[transition-state theory on rev-vdW-DF2//r²SCAN+rVV10 (no better than guessing on published processes)] clean W(110) vs. a-Si3N4 bearing 4.3 NH2/nm² and 4.3 NH/nm², initial uptake of tetrakis(ethylmethylamido)hafnium after the inhibitor butanal (100 Pa; a full layer wherever it stays), precursor partial pressure 10 Pa (remark: this method missed its lab check on sticking probabilities; first steps on ideal surfaces, not a film's selectivity; one patch of a glass that a learned potential made; the slab has a lower form; this approach missed its lab check on selectivity; uptake on W(110) may be too high): log10 of the uptake rate ratio of W(110) to Si3N4 at 150 °C = -25.7, log10 of the uptake rate ratio of W(110) to Si3N4 at 250 °C = -21.2, log10 of the uptake rate ratio of W(110) to Si3N4 at 350 °C = -18.2